DFT results

When AgCuFr2S4 (Amm2) is calculated with HISS, the me* is 0.72 m_e.